First-principles data

Task: estimate the r²SCAN result for BiTa3O9 (P21/m) (remark: has imaginary modes).
Answer: most imaginary phonon frequency -64 cm-1 and highest phonon frequency 961 cm-1

Task: estimate the r²SCAN result for cubic silver antimonate (AgSbO3) (Fd-3m) (remark: has imaginary modes).
Answer: most imaginary phonon frequency -39 cm-1 and highest phonon frequency 845 cm-1

Task: estimate the r²SCAN result for monoclinic CaY2RhO6 (P2_1/c) (remark: has imaginary modes).
Answer: most imaginary phonon frequency -41 cm-1

Task: estimate the r²SCAN result for zavaritskite (BiOF) (P4/nmm) (remark: has imaginary modes).
Answer: most imaginary phonon frequency -54 cm-1, highest phonon frequency 585 cm-1 and highest longitudinal phonon frequency at gamma 585 cm-1

Task: estimate the r2SCAN+U result for monoclinic Sr2ScMoO6 (C2/m) (remark: has imaginary modes).
Answer: most imaginary phonon frequency -22 cm-1 and highest phonon frequency 819 cm-1

Q: What does r2SCAN+rVV10 give for orthorhombic ordered BaTe0.5Se1.5 (Immm) (remark: has imaginary modes)?
A: The most imaginary phonon frequency is -44 cm-1 and the highest phonon frequency is 198 cm-1.

Task: estimate the r²SCAN result for orthorhombic Ca2(O2)F5 (Cmmm) (remark: has imaginary modes).
Answer: most imaginary phonon frequency -137 cm-1

Task: estimate the r2SCAN+rVV10 result for SnSb2F8 (C2/m) (remark: has imaginary modes).
Answer: most imaginary phonon frequency -83 cm-1, highest phonon frequency 551 cm-1 and highest longitudinal phonon frequency at gamma 546 cm-1

Q: What does r²SCAN give for tetragonal BaCuSeF (P4/nmm) (remark: has imaginary modes)?
A: The most imaginary phonon frequency is -9 cm-1, the highest phonon frequency is 355 cm-1 and the highest longitudinal phonon frequency at gamma is 355 cm-1.

Task: estimate the r2SCAN+U result for rhombohedral Ba2La2MnW2O12 (R-3m) (remark: has imaginary modes).
Answer: most imaginary phonon frequency -198 cm-1, highest phonon frequency 851 cm-1 and highest longitudinal phonon frequency at gamma 847 cm-1

Task: estimate the r²SCAN result for monoclinic sodium trihydrogen selenite (NaH3Se2O6) (P2_1/c) (remark: has imaginary modes).
Answer: most imaginary phonon frequency -759 cm-1, highest phonon frequency 2893 cm-1 and highest longitudinal phonon frequency at gamma 2893 cm-1

Q: What does r²SCAN give for monoclinic CuAs3O8 (C2/m) (remark: has imaginary modes)?
A: The most imaginary phonon frequency is -66 cm-1.